A free-standing 0.64 nm diameter [0001] nanowire of Ru [P63/mmc] (10 atoms per repeat) was studied in DFT (r2SCAN) (remark: this method missed its lab check on elements' work functions; magnetic here, unlike the bulk, perhaps spuriously), where its work function equals 4.35 eV.
Within rev-vdW-DF2, an adlayer of CH3O on Mo(321) (1.11 nm² cell) is found to have a WF at 8.1 per nm² of 2.69 eV, an average net Bader charge on each adsorbate at 8.1 nm^-2 of -0.62 e, a WF at 9.0 per nm² of 2.42 eV, an average net Bader charge on each adsorbate at 9.0 nm^-2 of -0.62 e, a WF at 10.8 per nm² of 2.22 eV and an average net Bader charge on each adsorbate at 10.8 nm^-2 of -0.62 e.
A full inhibitor layer of iodoethane (bound by EtI → C2H5* + I*) on clean (111) surface of copper (surface cell area 1.48 nm², 2.7 molecules nm⁻²) was studied in r2SCAN+rVV10, where its work function Φ equals 4.16 eV.